PBEsol ΔSCF on HSE06 geometries gives a Si atom (bonded to 1 O at 1.67 Å and 3 Si at 2.34 to 2.43 Å; 3.1 Å into the Si from the interface) in a stack of SiO2/Si(110) (model 2) (remark: atoms' shifts narrowly missed their lab check; one small model of the interface; the frozen core made Si's shifts 12% too large in test molecules) a core-level Si 2p binding-energy shift (relative to the mean line inside the Si) of 0.90 eV, an initial-state part of the Si 2p shift (relative to the mean line inside the Si) of 0.65 eV and a final-state (screening) part of the Si 2p shift (relative to the mean line inside the Si) of 0.25 eV.
HSE06 hybrid DFT predicts that substitutional Os on the Ga site (OsGa) in IGZO (space group P2/m) (Ga and Zn ordered in rows, charge +3, spin 1, about Cs symmetry, nucleus: Zn with 4 O at 1.91 to 2.10 Å, 3.32 Å from the atom with the most spin, mean of 2 alike) (remark: the isotropic part lacks core polarization) has a principal ⁶⁷Zn hyperfine value (smallest in size) of 2.06 MHz, a principal ⁶⁷Zn hyperfine value (middle in size) of 2.37 MHz and a principal ⁶⁷Zn hyperfine value (largest in size) of 3.12 MHz.
rev-vdW-DF2 gives solid Ti(C4H9O)(C6H6NO)2(OiPr) (C4H9O has SMILES CC(C)C[O-], C6H6NO has SMILES [O-]Cc1ccccn1) (molecular crystal, space group P21/c, Z = 4 in the primitive cell) (remark: this method missed its lab check on differences between like compounds; this functional's sublimation energies depend on the pseudopotentials) a static sublimation energy (no vibrations) of 171.1 kJ/mol, a sublimation enthalpy at 298 K (estimated as the static energy minus 2RT) of 166.1 kJ/mol, an energy to separate the crystal into unrelaxed molecules of 181.2 kJ/mol and an energy change of a free molecule on relaxing from its shape in the crystal of -10.2 kJ/mol.
DD-PBE0 predicts that H_i in amorphous Ga2O3 (sample average) (remark: a learned potential made the glass; not checked against measurements) has a transition level below conduction band (+1/-1, between each charge's most stable site, counting only the hydride at -1) of 0.37 eV and a transition level below conduction band (+1/-1, between each charge's most stable site) of 0.51 eV.
HSE06 hybrid DFT predicts that a C interstitial defect (C_i) in beta-silicon nitride (charge-state-specific ground-state geometry) (remark: the supercell may bias an open shell's anisotropy; not checked against measurements) has a transition level above the valence band top at a hydrostatic volume change of -1.5% (-1/-2) of 3.494 eV, a transition level above the valence band top at a hydrostatic volume change of +1.5% (-1/-2) of 3.343 eV, a transition level above the valence band top at -2% biaxial strain in the (001) plane (-1/-2) of 3.529 eV, a transition level above the valence band top at +2% biaxial strain in the (001) plane (-1/-2) of 3.289 eV, a transition level above the valence band top at -1% strain under uniaxial stress along [100] in the most favourable orientation (-1/-2) of 3.362 eV and a transition level above the valence band top at +1% strain under uniaxial stress along [100] in the most favourable orientation (-1/-2) of 3.280 eV.
GGA-PBEsol gives a C interstitial defect (C_i) in yttrium monosilicide (space group Cmcm) (remark: not checked against measurements) a formation energy relative to that of C's most stable site (extreme Y-rich limit, where a native defect costs no energy) of 0.99 eV, a formation energy relative to that of C's most stable site (extreme Si-rich limit, where a native defect costs no energy) of 0.00 eV and a formation energy relative to that of C's most stable site (chemical potentials midway between their two extremes) of 0.00 eV.
ωB97M-V//ωB97X-D3(BJ) predicts that gaseous Si(NsBu2) (name: (di-sec-butylamido)silicon) has a Si 3p share of the orbital emptied by vertical ionization of 92 % and a root-mean-square radius of the orbital emptied by vertical ionization of 1.8 Å.
r2SCAN ΔSCF on r2SCAN+rVV10 geometries gives an N atom (in C6H18HfN3; bonded to 2 C and Hf; one of 3 alike) of the adsorbed product of the step O-H* + HfCp(NMe2)3 → O-Hf(NMe2)3* + CpH on α-cristobalite SiO2(101) with 4.9 single silanols per nm² (coverage 0.61 per nm²) (remark: not checked against measurements; the product may have lower forms) a core-level N 1s binding-energy shift (relative to N bonded to 2 C and Hf in gaseous HfCp(NMe2)3) of 0.14 eV, an initial-state part of the N 1s shift (relative to N bonded to 2 C and Hf in gaseous HfCp(NMe2)3) of 0.54 eV and a final-state (screening) part of the N 1s shift (relative to N bonded to 2 C and Hf in gaseous HfCp(NMe2)3) of -0.40 eV.
r2SCAN meta-GGA predicts that hydrogen interstitial defect in a-In-Ga-O, In/Ga = 1/1 (q = -1, H–Ga = 1.55 Å, H–In = 2.29 Å, nearest O at 2.60 Å from H) (remark: a learned potential made the glass; this method's wavenumbers just missed their lab check) has a highest harmonic wavenumber of H of 1910 cm-1 and a Bader charge of H of -0.40 e.
LAK on r2SCAN geometries gives an O atom (bonded to 4 In; 3.13 Å from the defect) at an O vacancy holding two H (charge 0; as two H on metals; the missing O was bonded to 4 In; nearest metals In at 2.0 Å, In at 2.1 Å, In at 2.9 Å, In at 3.2 Å and In at 3.6 Å) in a-In2O3 (remark: such values missed their lab check; a learned potential made the glass; the structure isn't a minimum in HSE06; the sign means little, as η is near 1) a quadrupole coupling C_Q of ¹⁷O of -2.12 MHz.
r2SCAN-D4//ωB97X-D3(BJ) predicts that the gas-phase dissociation RuOF4 → RuOF3 + F (remark: not checked against measurements) has a bond dissociation energy at 0 K of 3.31 eV.
GGA-PBEsol gives the Ti adatom on the Si/Ti-terminated C49-TiSi2(130) surface (bulk-truncated surface, most stable termination) (remark: the same calculation in r2SCAN missed its lab check on pure metals' adatoms; its lowest form is Ti on Si's site plus Si adatom; a lower path may exist; may include the magnetism of the slab's underside; uses lower magnetic states in which it wasn't relaxed; this ideal face wouldn't be stable in equilibrium) a migration barrier (along [001]) of 1.38 eV, an activation energy of diffusion, formation plus migration (along [001], stoichiometric crystal at 300 °C) of 2.92 eV, a saddle-point energy relative to the unreconstructed defect (along [001]) of 0.95 eV, a migration barrier (across [001]) of 2.02 eV, an activation energy of diffusion, formation plus migration (across [001], stoichiometric crystal at 300 °C) of 3.56 eV and a migration barrier counted from the lowest metastable state on its path (across [001]) of 1.59 eV.
PBEsol (partly with r2SCAN force constants) + T-matrix and Boltzmann transport predicts that O on C's site in 4H-SiC (space group P63mc) (4H polytype, hexagonal (h) C site, charge +1, 1 unpaired electron, no free-carrier scattering, 1e20 defects/cm³, averaged over directions) (remark: the same calculation in r2SCAN missed its lab check on dopants that give free carriers; the defect's scattering is probably a little low; leaves out scattering by the defect's spin or reorientation; from a small supercell, whose images affect the defect strongly) has a lattice thermal conductivity at 300 K (free paths limited by boundaries to 20 nm) of 24.3 W/(m K), a lattice thermal conductivity at 300 K (free paths limited by boundaries to 100 nm) of 50.0 W/(m K) and a lattice thermal conductivity at 300 K (free paths limited by boundaries to 1000 nm) of 88.0 W/(m K).
r2SCAN+rVV10 predicts that the reaction C4H9O2* + H* → C4H10O2 at a full inhibitor layer of butanal (bound by butanal + H* → C4H9O*; 3.0 per nm²) on monoclinic ZrO2(-111), hydroxylated (4.5 bridging OH per nm²) (A = 1.33 nm² per cell) (remark: this method missed its lab check on layers' densities and losses; the reference surface relaxed to a lower form) has an activation barrier of 0.99 eV, a reaction energy (to the adsorbed products) of 0.76 eV, a reaction energy (to the separated products) of 2.60 eV and a desorption energy of the gaseous product of 1.84 eV.
scalar-relativistic MP2 gives a single gas-phase pair of neutral N and Pb atoms (lowest potential curve found, separated-atom asymptote set to zero) (remark: not checked against measurements) an interaction energy (0.3 Å apart) of 3670.5 eV, an interaction energy (0.35 Å apart) of 2478.9 eV, an interaction energy (0.4 Å apart) of 1739.9 eV, an interaction energy (0.45 Å apart) of 1257.9 eV, an interaction energy (0.5 Å apart) of 926.7 eV and an interaction energy (0.6 Å apart) of 519.6 eV.
ωB97M-V//ωB97X-D3(BJ) gives the gas-phase dissociative ionization e⁻ + Te(OH)(OEt) → Te(OH) + OEt⁺ (rearranged) + 2 e⁻ (remark: not checked against measurements) a thermochemical threshold energy at 0 K of 8.56 eV.
r2SCAN meta-GGA gives Pca2₁ ZrO2 with Ba on 3.12% and Ta on 6.25% of the cation sites (cell and ions relaxed to zero stress, single Zr29Ta2BaO64 SQS cell, single-domain state, 1 along the long axis, 3 along P measured from the fluorite phase) (remark: not checked against measurements) a piezoelectric constant d33 of -2.2 pm/V, a piezoelectric constant d31 of -6.0 pm/V, a piezoelectric constant d32 of -2.7 pm/V, a piezoelectric constant d15 of -3.7 pm/V, a piezoelectric constant d24 of 10.4 pm/V and a piezoelectric constant d33,f of a clamped film (along c) of -4.72 pm/V.
rev-vdW-DF2//r2SCAN+rVV10 predicts that the reaction Al* + 3 F* + Zn(C2H5)2(g) → AlF2(C2H5)(g) + ZnF(C2H5)(g) at the added Al atom (originally bonded to 5 F) on α-AlF3(01-12) with one extra AlF3 formula unit (surface area of 1.92 nm² per cell) (remark: r2SCAN+rVV10 missed its lab check on which materials etch) has an overall reaction energy per atom removed of 3.34 eV.
LAK + Boltzmann transport with a constant mean free path gives GeIr (space group Pnma) (r2SCAN-optimized geometry with lattice parameters b < a < c) (remark: the same calculation in r2SCAN missed its lab check; so anisotropic that a polycrystal's value can lie far from the mean) an apparent carrier density from the size of the mean Hall coefficient at 295 K of 3.68 ×10²² cm⁻³ and a Hall mobility at 295 K per nm of mean free path of 1.51 cm²/(V s).
r2SCAN+rVV10 gives the reaction Pb* + 2 F* + Hacac(g) → Pb vacancy + PbF(acac)(g) + HF(g) at a top Pb atom (originally bonded to 7 F) on β-PbF2 (111) surface (surface area of 1.35 nm² per cell) (remark: this method missed its lab check on which materials etch; the vacancy's form may be peculiar to r2SCAN+rVV10) an overall reaction energy per atom removed of 2.45 eV.
HSE06 ΔSCF on r2SCAN geometries gives the complex formed by substitutional F on the O site and a Si vacancy (FO–VSi) in disilicon dinitride oxide (space group Cmc21) (charge -3, atom: F with 1 Si at 1.58 Å, part of the defect) (remark: such values missed their lab check, which had only other elements) a core-level F 1s binding-energy shift (relative to F on O's site at charge +1) of -4.94 eV.
r2SCAN+rVV10 gives atomic H adsorbed on bare Ge(111), with adatoms and rest atoms (2×2) (adsorbate loading of 0.60 per nm²) (remark: this method missed its lab check; the gap nearly closes, so it's sensitive to the cell and method) an adsorption energy (negative if bound) of -2.70 eV and an adsorption energy (against half a free H2 molecule) of -0.37 eV.
r2SCAN+rVV10 predicts that the reaction Si-C + H2 → Si-H + H-C of one molecule with one Si-C bond in organosilicate glass (SiCOH) with 25% of the bridging O atoms replaced by CH2 (Si32C16O48H32 supercell) (site selected as typical, Si–C distance 1.87 Å, first shell of 1 O and 3 C for the attacked Si, 2 H and 2 Si for the leaving C, Si–C–neighbor angles 109°, 110°, 116°) (remark: the glass is a bond-switching model) has a zero-point correction to the energy of the molecule beside the bond before it reacts (relative to the free gas and the empty glass) of 0.06 eV and a zero-point correction to the reaction energy (from the free gas and the empty glass) of 0.25 eV.
PBE0-D3(BJ) predicts that the gas-phase reaction Mo(NtBu)2Cl2 → Mo(NtBu)2Cl + Cl has a Mo-Cl distance to the leaving ligand in the reactant of 2.289 Å, a total Wiberg-Mayer bond order to the leaving ligand of 0.76, a relaxed force constant of the bond that breaks of 235 N/m, a Bader charge on the leaving ligand in the reactant of -0.57 e and an electronic dissociation energy to unrelaxed fragments of 438 kJ/mol.